{"formula": "cubic PdCoMg2", "sg": "Fm-3m", "xc": "r²SCAN", "shear modulus [GPa]": 47, "Young's modulus [GPa]": 120}
{"formula": "orthorhombic Y2CaH6", "sg": "Immm", "xc": "r²SCAN", "shear modulus [GPa]": 50, "Young's modulus [GPa]": 121}
{"formula": "tetragonal Zn5Co10Mo2Ta2Sc", "sg": "I4/mmm", "xc": "r²SCAN", "shear modulus [GPa]": 94, "Young's modulus [GPa]": 238}
{"formula": "tetragonal MgCa2Li9OF13", "sg": "I4/mmm", "xc": "r²SCAN", "shear modulus [GPa]": 52, "Young's modulus [GPa]": 128}
{"formula": "trigonal SnZn2As2Po", "sg": "P3m1", "xc": "r²SCAN+rVV10", "shear modulus [GPa]": 25, "Young's modulus [GPa]": 65}
{"formula": "triclinic La4SbO4I", "sg": "P-1", "xc": "r²SCAN+D4", "shear modulus [GPa]": 34, "Young's modulus [GPa]": 88}
{"formula": "orthorhombic PdNi2Co2As", "sg": "Cmcm", "xc": "PBEsol", "shear modulus [GPa]": 58, "Young's modulus [GPa]": 158}
{"formula": "rhombohedral Mo3LaBa3O12", "sg": "R3c", "xc": "r²SCAN+U", "shear modulus [GPa]": 9, "Young's modulus [GPa]": 26}
{"formula": "tetragonal ZnMn2C", "sg": "P4/nmm", "xc": "r²SCAN", "shear modulus [GPa]": 83, "Young's modulus [GPa]": 205}
{"formula": "tetragonal Al14CuFe7", "sg": "P4/mmm", "xc": "r²SCAN", "shear modulus [GPa]": 112, "Young's modulus [GPa]": 260}
{"formula": "FeGaN2", "sg": "I-42d", "xc": "r²SCAN", "shear modulus [GPa]": 80, "Young's modulus [GPa]": 210}
{"formula": "cubic GaMn4V3", "sg": "Im-3m", "xc": "r²SCAN", "shear modulus [GPa]": 79, "Young's modulus [GPa]": 189}